First-principles data

## wurtzite GaN (P63mc), Ni on Ga's site, charge 0, spin 3/2, about C3v symmetry, nucleus: N with 1 Ni at 1.95 Å and 3 Ga at 1.95 Å, 1.95 Å from the atom with the most spin, mean of 4 alike
DD-PBE0 on HSE06 geometries results
¹⁴N Fermi contact hyperfine constant: 9.94 MHz
¹⁴N anisotropic hyperfine constant b (A∥ = a + 2b): 2.70 MHz
CQ(¹⁴N): 0.17 MHz
spin density integrated over the atom's Voronoi cell: 0.220 electrons

## β-silicon nitride, C atom occupying a N lattice site adjacent to a B atom occupying a Si lattice site (C_N–B_Si), charge -1, spin 1/2, on the N site with 3 Si at a mean 1.73 Å, about Cs symmetry, nucleus: N with 3 Si at 1.73 to 1.75 Å, 2.95 Å from the atom with the most spin, mean of 2 alike
PBEsol on HSE06 geometries results
¹⁴N Fermi contact hyperfine constant: 2.83 MHz
¹⁴N anisotropic hyperfine constant b (A∥ = a + 2b): 0.77 MHz
CQ(¹⁴N): -2.16 MHz
spin density integrated over the atom's Voronoi cell: 0.013 electrons

## sinoite (disilicon dinitride oxide), vacancy on the N sublattice adjacent to a C atom occupying a N lattice site (V_N–C_N), charge -1, spin 1/2, about C1 symmetry, nucleus: N with 3 Si at 1.70 to 1.77 Å, 4.47 Å from the atom with the most spin
PBEsol on HSE06 geometries results
¹⁴N Fermi contact hyperfine constant: 16.6 MHz
¹⁴N anisotropic hyperfine constant b (A∥ = a + 2b): 2.82 MHz
CQ(¹⁴N): -1.96 MHz
spin density integrated over the atom's Voronoi cell: 0.059 electrons

## wurtzite aluminum nitride, vacancy on the N sublattice adjacent to an O atom occupying a N lattice site (V_N–O_N), charge -1, spin 1/2, about Cs symmetry, nucleus: N with 4 Al at 1.88 to 2.01 Å, 2.01 Å from the atom with the most spin, mean of 2 alike
r2SCAN on HSE06 geometries results
remark: in a test radical the isotropic part was over 25% off the all-electron value
¹⁴N Fermi contact hyperfine constant: 21.2 MHz
¹⁴N anisotropic hyperfine constant b (A∥ = a + 2b): 1.72 MHz

## h-boron nitride (P63/mmc), vacancy on the N sublattice (V_N), at the measured lattice, charge 0, spin 1/2, about Cs symmetry, nucleus: N with 3 B at 1.44 to 1.45 Å, 3.94 Å from the atom with the most spin, mean of 2 alike
hybrid DFT (HSE06) results
¹⁴N Fermi contact hyperfine constant: 0.75 MHz
¹⁴N anisotropic hyperfine constant b (A∥ = a + 2b): 0.25 MHz
CQ(¹⁴N): -0.08 MHz
spin density integrated over the atom's Voronoi cell: 0.005 electrons
Np↑ − Np↓ in the atom's PAW sphere: 0.002 electrons